amorphous HfO2 on amorphous In3GaZn2O8, Zn atom (bonded to 4 O at 1.86 to 2.02 Å; 2.0 Å from the defect's centre; 1.9 Å into the amorphous In3GaZn2O8 from the interface) at N on O's site with added H (charge +5; spin moment 1 μB; 1.8 Å into the amorphous In3GaZn2O8 from the interface) in a stack
functional: PBEsol ΔSCF on HSE06 geometries
remark: atoms' shifts narrowly missed their lab check; one small model of the interface; the mean of any spin-split line; includes a wider rearrangement of the stack; atoms move off their sites
Zn 2p core-level shift with respect to the mean binding energy in the interior of a-In$_{3}$GaZn$_{2}$O$_{8}$ without the defect: 0.88 eV

In-Ga-Zn oxide (amorphous, 1:1:2 metal atomic ratio), Zn atom (with a share of the trapped electrons; neighbours O at 1.94, 2.05 and 2.23 Å; nearest metal In at 2.68 Å; 1.95 Å from the defect) at an O vacancy with one H 4.8 Å away (charge -1; as H on metal; the missing O was bonded to 1 In and 2 Zn; the metals nearest to the vacant site are In at 1.4 Å, Zn at 2.0 Å, Zn at 2.5 Å, Zn at 3.1 Å and Zn at 3.3 Å)
functional: LAK ΔSCF on r²SCAN geometries
remark: not checked against measurements; a learned potential made the glass; metals trap two of the electrons, and in HSE06 such forms are almost never as stable as charge +1; without the cell's charged background, about 0.2 eV higher per unit of positive charge
Zn 2p core-level shift (CLS) from the mean Zn binding energy in the pristine film: 0.03 eV

non-crystalline In-Zn oxide of metal composition In:Zn = 2:1, Zn atom (neighbours O at 1.92, 1.93 and 1.94 Å; nearest metal In at 2.83 Å; 2.1 Å from the defect) at an O vacancy (charge +2; the missing O was bonded to 2 In and 2 Zn; nearest metals Zn at 2.1 Å, In at 2.4 Å, Zn at 2.5 Å, In at 2.7 Å and In at 3.2 Å)
functional: r²SCAN ΔSCF
remark: not checked against measurements; a learned potential made the glass; without the cell's charged background, about 0.2 eV higher per unit of positive charge
Zn 2p core-level shift (CLS) from the mean Zn binding energy in the pristine film: 0.71 eV

In-Ga-Zn oxide (amorphous, 1:3:2 metal atomic ratio), Zn atom (neighbours O at 1.95, 1.97, 1.98 and 2.13 Å; nearest metal Ga at 2.95 Å; 2.15 Å from the defect) at interstitial H (charge +1; as a hydroxyl; nearest metals Zn at 2.2 Å, Zn at 2.4 Å, In at 2.6 Å, Zn at 2.6 Å and Ga at 2.9 Å)
functional: r²SCAN ΔSCF
remark: not checked against measurements; a learned potential made the glass; without the cell's charged background, about 0.2 eV higher per unit of positive charge
Zn 2p core-level shift (CLS) from the mean Zn binding energy in the pristine film: 0.35 eV

amorphous InGaZnO4, Zn atom (neighbours O at 1.98, 2.04, 2.11 and 2.14 Å; H at 1.69 Å; nearest metal In at 2.89 Å; 1.69 Å from the defect) at an O vacancy holding one H (charge -1; as H on metal; the missing O was bonded to 3 In and 1 Zn; nearest metals In at 2.1 Å, In at 2.1 Å, In at 2.4 Å, Zn at 2.4 Å and Zn at 3.0 Å)
functional: r²SCAN ΔSCF
remark: not checked against measurements; a learned potential made the glass; it may ionize in a larger cell; metals trap two of the electrons, and in HSE06 such forms are almost never as stable as charge +1; without the cell's charged background, about 0.2 eV higher per unit of positive charge
Zn 2p core-level shift (CLS) from the mean Zn binding energy in the pristine film: -0.09 eV

non-crystalline Ga-Zn oxide of metal composition Ga:Zn = 1:2, Zn atom (neighbours O at 1.88, 1.92, 1.99 and 2.04 Å; nearest metal Zn at 2.94 Å; 2.89 Å from the defect) at an O vacancy (charge +2; the missing O was bonded to 1 Ga and 3 Zn; nearest metals Zn at 2.5 Å, Zn at 2.7 Å, Zn at 2.8 Å, Zn at 2.9 Å and Ga at 3.0 Å)
functional: LAK ΔSCF on r²SCAN geometries
remark: not checked against measurements; a learned potential made the glass; includes a lasting rearrangement of the glass; without the cell's charged background, about 0.2 eV higher per unit of positive charge
Zn 2p core-level shift (CLS) from the mean Zn binding energy in the pristine film: -1.04 eV

In-Ga-Zn oxide (amorphous, 1:4:1 metal atomic ratio), Zn atom (neighbours O at 1.88, 1.97, 1.98 and 2.10 Å; nearest metal Ga at 2.86 Å), defect-free, quenched sample 3
functional: r²SCAN ΔSCF
remark: not checked against measurements; a learned potential made the glass
Zn 2p core-level shift (CLS) from the mean Zn binding energy in the pristine film: -0.10 eV

In-Ga-Zn oxide (amorphous, 10:1:1 metal atomic ratio), Zn atom (neighbours O at 1.91, 1.98, 2.00 and 2.10 Å; nearest metal In at 3.00 Å), defect-free, quenched sample 7
functional: r²SCAN ΔSCF
remark: not checked against measurements; a learned potential made the glass
Zn 2p core-level shift (CLS) from the mean Zn binding energy in the pristine film: 0.05 eV

In-Ga-Zn oxide (amorphous, 3:1:2 metal atomic ratio), Zn atom (neighbours O at 1.95, 2.02 and 2.03 Å; H at 1.75 Å; nearest metal In at 2.93 Å; 1.74 Å from the defect) at an O vacancy holding one H (charge -1; as H on metal; the missing O was bonded to 1 In and 3 Zn; nearest metals Zn at 1.7 Å, Zn at 1.9 Å, In at 2.0 Å, Zn at 2.1 Å and Zn at 3.3 Å)
functional: r²SCAN ΔSCF
remark: not checked against measurements; a learned potential made the glass; it may ionize in a larger cell; metals trap two of the electrons, and in HSE06 such forms are almost never as stable as charge +1; without the cell's charged background, about 0.2 eV higher per unit of positive charge
Zn 2p core-level shift (CLS) from the mean Zn binding energy in the pristine film: 0.13 eV

non-crystalline In-Zn oxide of metal composition In:Zn = 1:3, Zn atom (with a share of the trapped electrons; neighbours O at 2.01, 2.02 and 2.04 Å; nearest metal Zn at 2.45 Å; 3.51 Å from the defect) at interstitial H (charge -1; as a hydroxyl; nearest metals Zn at 2.5 Å, Zn at 2.6 Å, Zn at 2.7 Å, Zn at 2.7 Å and Zn at 2.8 Å)
functional: LAK ΔSCF on r²SCAN geometries
remark: not checked against measurements; a learned potential made the glass; it may ionize in a larger cell; metals trap two of the electrons, and in HSE06 such forms are almost never as stable as charge +1; includes a lasting rearrangement of the glass; without the cell's charged background, about 0.2 eV higher per unit of positive charge
Zn 2p core-level shift (CLS) from the mean Zn binding energy in the pristine film: 0.10 eV

amorphous In-Ga-Zn oxide (In:Ga:Zn = 2:2:1), Zn atom (neighbours O at 1.85, 1.93, 2.03 and 2.15 Å; nearest metal Ga at 2.71 Å; 2.89 Å from the defect) at interstitial H (charge +1; as a hydroxyl; nearest metals In at 2.7 Å, Zn at 2.9 Å, In at 3.0 Å, Zn at 3.0 Å and In at 3.0 Å)
functional: HSE06 ΔSCF on r²SCAN geometries
remark: not checked against measurements; a learned potential made the glass; includes a lasting rearrangement of the glass; without the cell's charged background, about 0.2 eV higher per unit of positive charge
Zn 2p core-level shift (CLS) from the mean Zn binding energy in the pristine film: 0.44 eV

amorphous In-Ga-Zn oxide (In:Ga:Zn = 1:3:6), Zn atom (with a share of the trapped electrons; neighbours O at 1.92, 1.92 and 2.33 Å; nearest metal Zn at 2.45 Å; 4.58 Å from the defect) at interstitial H (charge -1; as a hydroxyl; nearest metals Zn at 2.4 Å, Ga at 2.4 Å, Zn at 2.5 Å, Zn at 2.6 Å and Ga at 2.6 Å)
functional: LAK ΔSCF on r²SCAN geometries
remark: not checked against measurements; a learned potential made the glass; metals trap two of the electrons, and in HSE06 such forms are almost never as stable as charge +1; includes a lasting rearrangement of the glass; without the cell's charged background, about 0.2 eV higher per unit of positive charge
Zn 2p core-level shift (CLS) from the mean Zn binding energy in the pristine film: -0.10 eV

amorphous Ga-Zn oxide (Ga:Zn = 1:5), Zn atom (with a share of the trapped electrons; neighbours O at 1.92, 1.99 and 2.26 Å; nearest metal Zn at 2.49 Å; 3.47 Å from the defect) at interstitial H (charge -1; as a hydroxyl; nearest metals Zn at 2.4 Å, Zn at 2.4 Å, Zn at 2.5 Å, Ga at 2.6 Å and Zn at 2.8 Å)
functional: HSE06 ΔSCF on r²SCAN geometries
remark: not checked against measurements; a learned potential made the glass; metals trap two of the electrons, and in HSE06 such forms are almost never as stable as charge +1; without the cell's charged background, about 0.2 eV higher per unit of positive charge
Zn 2p core-level shift (CLS) from the mean Zn binding energy in the pristine film: -0.09 eV

amorphous Ga-Zn oxide (Ga:Zn = 1:1), nearest metal to an H on metal at an O vacancy holding one H (charge +1)
functional: r²SCAN ΔSCF
remark: not checked against measurements; a learned potential made the glass; without the cell's charged background, about 0.2 eV higher per unit of positive charge; some sites include a lasting rearrangement of the glass
site-averaged Zn 2p CLS (10 Zn sites, site BE minus mean Zn BE in the defect-free film): 0.32 eV
min. ΔBE(Zn 2p) (10 Zn sites, vs. mean Zn BE of the defect-free film): -0.01 eV
ΔBE(Zn 2p) relative to the Zn mean in the defect-free film (max of 10 Zn sites): 0.68 eV

amorphous In-Ga-Zn oxide (In:Ga:Zn = 2:1:3), Zn atom (neighbours O at 1.93, 1.94, 1.98 and 2.43 Å; nearest metal Zn at 2.92 Å; 3.85 Å from the defect) at an O vacancy (charge +2; the missing O was bonded to 3 In and 1 Zn; nearest metals Zn at 2.1 Å, In at 2.2 Å, In at 2.4 Å, In at 2.6 Å and In at 3.5 Å)
functional: HSE06 ΔSCF on r²SCAN geometries
remark: not checked against measurements; a learned potential made the glass; includes a lasting rearrangement of the glass; without the cell's charged background, about 0.2 eV higher per unit of positive charge
Zn 2p core-level shift (CLS) from the mean Zn binding energy in the pristine film: 0.39 eV

non-crystalline Ga-Zn oxide of metal composition Ga:Zn = 5:1, Zn atom (neighbours O at 2.01, 2.03, 2.06, 2.15 and 2.38 Å; nearest metal Zn at 2.98 Å), defect-free, quenched sample 6
functional: r²SCAN ΔSCF
remark: not checked against measurements; a learned potential made the glass
Zn 2p core-level shift (CLS) from the mean Zn binding energy in the pristine film: 0.02 eV

In-Ga-Zn oxide (amorphous, 1:1:4 metal atomic ratio), Zn atom (neighbours O at 2.07, 2.10, 2.13 and 2.27 Å; H at 1.67 Å; nearest metal In at 2.80 Å; 1.67 Å from the defect) at an O vacancy with one H 4.2 Å away (charge -1; as H on metal; the missing O was bonded to 1 In and 3 Zn; the metals nearest to the vacant site are Ga at 1.5 Å, In at 1.8 Å, Zn at 2.5 Å, Zn at 2.6 Å and Zn at 3.3 Å)
functional: r²SCAN ΔSCF
remark: not checked against measurements; a learned potential made the glass; metals trap two of the electrons, and in HSE06 such forms are almost never as stable as charge +1; without the cell's charged background, about 0.2 eV higher per unit of positive charge
Zn 2p core-level shift (CLS) from the mean Zn binding energy in the pristine film: 0.35 eV

non-crystalline Ga-Zn oxide of metal composition Ga:Zn = 2:1, Zn atom (neighbours O at 1.93, 1.94, 1.99 and 2.05 Å; nearest metal Zn at 2.68 Å; 2.5 Å from the defect) at interstitial H (charge +1; as a hydroxyl; nearest metals Ga at 2.4 Å, Zn at 2.5 Å, Ga at 2.6 Å, Ga at 3.0 Å and Ga at 3.1 Å)
functional: HSE06 ΔSCF on r²SCAN geometries
remark: not checked against measurements; a learned potential made the glass; without the cell's charged background, about 0.2 eV higher per unit of positive charge
Zn 2p core-level shift (CLS) from the mean Zn binding energy in the pristine film: 0.14 eV